| Formula | Symmetry | Case | Functional | Remark | Result | experiment |
|---|---|---|---|---|---|---|
| monoclinic ZrSiN2O(0 1 0) slab | No. 9 | film thickness 8.6 Å | MACE-MPA-0 (machine-learned potential) | - | surface energy γ 1.3 J/m^2 | - |
| clausthalite (PbSe) | - | S dopant on a Se site, substituted fraction x = 1/16 | DFT (PBEsol) | - | substitution energy E_sub 0.0 eV | - |
| Mn2AsPS6 | - | atomically thin sheet | r2SCAN meta-GGA | doubtful: the result may owe much to the strain of another method's geometry | computed VBM–CBM gap 0.0 eV | - |
| Si2GeO6 | C2 | - | revPBE | - | computed maximum gap around the Fermi energy 4.728 eV; computed electronic gap between occupied and empty levels 4.728 eV | - |
| epsilon-Ag3Sn | No. 59 | Zn dopant on an Ag site (site 2 of 2), substituted fraction x = 1/24 | DFT (PBE) | - | near-Fermi-level density of states (DOS, window half-width ≈ 0.4 eV) 0.287 states/eV per atom | - |
| monoclinic MoSTe | No. 8 | neutral S vacancy defect (site 3 of 3), periodic cell with 27 atoms | rVV10 | - | mean outward NN displacement Δr around the defect -0.013 Å; maximum host-atom displacement Δr_max 0.083 Å | - |
| Ti2InC MAX phase | - | neutral C interstitial, pure-element reservoirs, 32-atom supercell | PET-OMAD-S (machine-learned potential) | - | defect formation energy 2.3 eV | - |
| rhombohedral TaWMoN3 | No. 146 | neutral interstitial C, periodic cell with 24 atoms | r2SCAN meta-GGA | - | maximum host-atom displacement Δr_max 0.665 Å | - |
| CuPt-ordered Ga2PAs(11-20) slab | No. 160 | film thickness 7.8 Å | HSE06@PBE | - | computed minimum direct band gap 2.301 eV | GaP0.5As0.5 (alloy, F-43m): smallest direct gap 2.04 eV (polycrystal, 1e+17 carriers per cm³, 300 K, electroreflectance) |
| corundum-type In2O3(0001) slab | - | film thickness 9.8 Å | HSE06@PBE | - | computed VBM–CBM gap 2.8 eV | bulk In2O3 (corundum (α), R-3c): optical gap 3.7 eV |
| orthorhombic WCr2Si6 | No. 21 | - | DFT (PBEsol) | - | B0 217 GPa | - |
| trigonal HfZr2N3(10-10) slab | No. 164 | film thickness 8.3 Å | optB88-vdW | - | computed VBM–CBM gap 0.0 eV | - |
| orthorhombic ZrTiSi2(0 1 0) slab | No. 26 | film thickness 5.1 Å | PW91 | - | near-Fermi-level density of states (DOS, window half-width ≈ 0.2 eV) 1.174 states/eV per atom | - |
| trigonal Ge6Si5C | No. 156 | - | DFT (PBEsol) | - | unit cell dimension a 3.802 Å; unit-cell parameter c 18.91 Å | - |
| trigonal PbGe | No. 156 | Bi dopant on a Pb site (site 1 of 3), substituted fraction x = 1/12 | DFT (PBE) | - | near-Fermi-level density of states (DOS, window half-width ≈ 0.4 eV) 0.442 states/eV per atom | - |
| rhombohedral In2S3(11-20) slab | No. 148 | film thickness 6.5 Å | HSE06 hybrid DFT | - | IP 7.0 eV | - |
| trigonal SnGe2SeTe2 | No. 156 | neutral Ge vacancy defect (3-fold site), pure-element reservoirs, 24-atom supercell | DFT-LDA | doubtful | defect formation energy 0.6 eV | - |
| MoSn2 | P6222 | (0001) surface, 4.9 Å film | DFT-LDA | doubtful: it includes the strain energy of another functional's geometry | surface energy γ 1.5 J/m^2 | - |
| WSi2 | - | (0001)-cut slab, ≈9 Å thick, Si → Sn substitution at the outermost Si sites | RPBE | - | work function 3.5 eV | - |
| monoclinic SnMoO5 | No. 11 | atomically thin sheet, 2 layers thick | rev-vdW-DF2 | - | mean nearest-neighbour distance 1.877 Å; vertical distance between the top and bottom atoms 14.62 Å; mean layer spacing 7.086 Å | - |
| trigonal Cd3Hg3S2Se4 | No. 156 | - | r2SCAN meta-GGA | - | unit cell dimension a 4.302 Å; unit-cell parameter c 21.06 Å | - |
| hexagonal WS2 | No. 194 | atomically thin sheet, 3 layers thick | DFT-LDA | - | electron band mass 0.55 m₀ | - |
| rhombohedral Hf2ZrN2 | No. 166 | Ti dopant on a Zr site, Ti doping level: 25% | DFT (PBE) | - | unit cell dimension a 3.221 Å; unit-cell parameter c 23.26 Å; doped-site bond distance d_avg, averaged over the 6 nearest neighbours 2.242 Å; change in cell volume per atom -1.748 % | - |
| rhombohedral ZrSiC2 | No. 160 | neutral interstitial O, periodic cell with 64 atoms | r2SCAN+D3(BJ) | - | computed maximum gap around the Fermi energy 1.185 eV; computed electronic gap between occupied and empty levels 1.185 eV | - |